Computed values

compound & space group & system & theory & remark & result \\
\hline
magnesium zinc oxide (Mg$_2$ZnO$_3$) & P-6m2 & Cu$_{Mg}$ center (site 2 of 3), 25% Cu doping & r2SCAN meta-GGA & - & cell spin magnetic moment 1 Bohr magnetons; maximum local spin moment 0.645 Bohr magnetons \\
cubic diamond (C) & - & (110) facet, hydrogen-terminated film, 6.3 Å thick & DFT-LDA & - & ionization energy 3.64 eV \\
AuCd intermetallic & R-3m & Cd$_{Au}^{0}$ center, 32 atoms per supercell & DFT (PBEsol) & - & mean density of states in a window of roughly ±0.4 eV centred on E$_F$ 0.284 states/eV per atom \\
γ-P$_3$N$_5$ & - & - & DFT-LDA & - & calculated smallest direct gap 3.138 eV \\
tungsten molybdenum sulfide (W$_2$MoS$_6$) & Cm & W$_{S}^{0}$ center (site 2 of 6), 36 atoms per supercell & rVV10 & - & cell spin magnetic moment 2 Bohr magnetons \\
GeP & C2/m & freestanding sheet, 2-layer stack & PBE+D3 & - & E$_{vac}$ − E$_{CBM}$ 4.42 eV \\
(11-20) CuPt-ordered In$_2$PAs surface & R3m & 8.5 Å slab & DFT (PBE) & doubtful: it includes the strain energy of another functional's geometry & surface energy per unit area 0.48 J m⁻² \\
SnSi & F-43m & - & MACE-MPA-0 (machine-learned potential) & - & Hill shear modulus 26.13 GPa; Young's modulus (Voigt–Reuss–Hill average) 69.68 GPa; mixing energy relative to Si and Sn in the Fd-3m structure 143.2 meV/atom; Poisson's ratio ν$_H$ in the Hill approximation 0.334; aggregate compressional wave velocity V$_P$ 4.839 km/s; polycrystalline shear wave velocity 2.419 km/s \\
(001) B1 MgSe surface & - & 8.2 Å slab & r2SCAN meta-GGA & - & avg. NN distance r$_{NN}$ 2.674 angstrom; vertical distance between the film's topmost and bottommost nuclei 5.614 angstrom; shortest interatomic contact 2.611 angstrom \\
IrCoCu2Al4 & Cmm2 & - & r2SCAN meta-GGA & - & mean density of states in a window of roughly ±0.4 eV centred on E$_F$ 0.090 states/eV per atom \\
La$_2$Co$_3$ intermetallic & Cmce & (110) facet, 6.4 Å slab & DFT (PBEsol) & - & avg. NN distance r$_{NN}$ 2.381 angstrom; vertical distance between the film's topmost and bottommost nuclei 5.967 angstrom; shortest interatomic contact 2.242 angstrom \\
(001) fcc Co surface & - & 15.7 Å slab & DFT (PBEsol) & - & avg. NN distance r$_{NN}$ 2.437 angstrom; vertical distance between the film's topmost and bottommost nuclei 13.80 angstrom; shortest interatomic contact 2.413 angstrom \\